First-principles data

Formula & System & Theory & Remark & Result \\
\hline
single Mo adatom on 1 ML pseudomorphic Ag/Ru(0001) & - & PBEsol & the same calculation in r2SCAN+rVV10 missed its lab check on metal adatoms; the added element's arrangement is assumed & atomic adsorption energy with respect to the isolated atom (negative means binding) -2.305 eV \\
zinc-blende SiGe & interstitial O atom paired with an interstitial F atom, an ordered alloy, charge -1, Cs symmetry, local vibrational mode: the 4th highest of 7 found about its light atoms, mostly of atoms other than the defect's O and F & r2SCAN & the defect has a further local mode, which wasn't calculated & harmonic frequency 446 1/cm; harmonic frequency with one ²⁸Si atom 1.63 Å from the defect's O replaced by ³⁰Si 435 1/cm \\
amorphous ZrO2 & reaction Zr-O + NH3 → Zr-NH2 + H-O of one molecule with one Zr-O bond, at one 2.18 Å bond picked for a low product, with the attacked Zr bonded to 6 O, and the leaving O to 4 Zr at angles of 100°, 103° and 106° to the bond & transition-state theory on r²SCAN+rVV10 & not checked against measurements; a learned potential made the glass; other bonds change too; the search is unsure in glasses with a metal; the attacked bond doesn't fully break; no tunnelling or back reaction & base-10 logarithm of the unimolecular rate constant in s⁻¹ for reaction of the pre-reactive complex at 400 °C 0.7; log10 per-bond rate (s⁻¹, equilibrated with 1 bar of gas, 400 °C) -7.2; base-10 logarithm of the unimolecular rate constant in s⁻¹ for reaction of the pre-reactive complex at 900 °C 5.9; log10 per-bond rate (s⁻¹, equilibrated with 1 bar of gas, 900 °C) -1.9 \\
a-HfO$_2$ (6.7 OH/nm²) & reaction [C4H9S]* + HfCp2Cl2 → Cl* + [C4H9S]Hf(C5H5)2Cl (HfCp2Cl2 = dichlorobis(cyclopentadienyl)hafnium) at a full inhibitor layer of butanethiol (bound by BuSH + OH* → C4H9S* + H2O; 3.3 per nm²), less one molecule per cell,, 1.19 nm² cell, gas at 10 Pa & transition-state theory on optB88-vdW//r²SCAN+rVV10 & not checked against measurements; from a constrained structure, not a true saddle; one patch of a glass that a learned potential made; the constraint may raise the top; the products lie above the transition state; with estimated vibrations & log10 k$_{fwd}$ (k$_{fwd}$ in s⁻¹, adsorbed reactant) at 250 °C 4.0 \\
pristine (100) surface of TiN & reaction Mo(NtBu)2(NMe2)2 → Mo(NtBu)2(NMe2)* + NMe2* (Mo(NtBu)2(NMe2)2 = bis(tert-butylimido)bis(dimethylamido)molybdenum) at a full inhibitor layer of ethanol (bound by EtOH → C2H5O* + ½ H2; 6.7 per nm²), 1.78 nm² cell, gas at 10 Pa & transition-state theory on rev-vdW-DF2//r²SCAN+rVV10 & not checked against measurements; from a constrained structure, not a true saddle; with estimated vibrations & Arrhenius activation energy E$_a$ with the adsorbed state as initial state, T = 250 °C 4.18 eV; log10 k$_{fwd}$ (k$_{fwd}$ in s⁻¹, adsorbed reactant) at 250 °C -31.7; lg of the reactive collision probability at the surface at 250 °C -47.1 \\
elementary step CNH* + * → NH* + C* on Co(0001) & - & optB88-vdW//rev-vdW-DF2 & not checked against measurements & ΔE of reaction with adsorbates at infinite separation -0.23 eV \\
a stack of amorphous HfO2 between TaN(001) electrodes with 4.8 more O per nm² & interface 1 & PBEsol & one small model of the interface; the same calculation in HSE06 failed its lab check & electron Schottky barrier height at the metal/oxide interface 1.10 eV \\
Si-Si scission by F⁻(aq) (Si model cluster: Si(OH)$_3$-SiH$_3$) & 2 further explicit waters, etchant at 1 mol/L, associative path & r²SCAN-D4/SMD//B3LYP-D4 & this method missed its lab check; the change with temperature is unreliable; B3LYP-D4 and ωB97M-V disagree, so the saddle may be misplaced & log10 of the reaction rate per bond in 1/s from the Eyring equation at 80 °C with 1 M etchant 6.3 \\
the gas-phase reaction MoCl4(thf)2 + H2 → MoHCl3(thf)2 + HCl & thf: tetrahydrofuran & transition-state theory on ωB97M(2)//PBE0-D3(BJ) & not checked against measurements; oxidative addition wasn't searched & log10 of the pseudo-first-order rate coefficient (s⁻¹) at 200 °C under 100 Pa of the co-reactant -11.1; log10 of the pseudo-first-order rate coefficient (s⁻¹) at 300 °C under 100 Pa of the co-reactant -8.4; log10 of the pseudo-first-order rate coefficient (s⁻¹) at 400 °C under 100 Pa of the co-reactant -6.6 \\
Sc-substituted SrTiO$_3$ perovskite (2 Sc replacing Ti, 1 O vacancy, 4-f.u. cell) & lowest arrangement found, stress-free, space group Cm, pseudocubic axes a ≤ b ≤ c, single domain at 0 K and fixed strain & LDA & the same calculation in r2SCAN+rVV10 missed its lab check; the cell is polar, so this may be a frozen ferroelectric's response; omits the quantum motion that keeps real SrTiO3 non-polar & lowest principal static dielectric constant 28.5; middle eigenvalue of the static dielectric tensor 29.3; static dielectric constant κ along the highest-permittivity principal axis 32.9 \\
w-AlN & substitutional O on the N site, charge -1, O relaxed off the site & HSE06 (partly with r²SCAN force constants) + T-matrix & not checked against measurements; the defect's scattering is probably a little low; a weak resonance can come from the cell's size & resonant frequency of phonon–defect scattering 2.3 THz \\
a-SiO$_2$ with 4.1 OH/nm² & reaction O-H* + Si2H6 → O-SiH3* + SiH4 (first ligand exchange), 1.45 nm² cell & r²SCAN+rVV10 & one patch of a glass that a learned potential made & length of the newly formed Si-O bond in the product 1.64 Å \\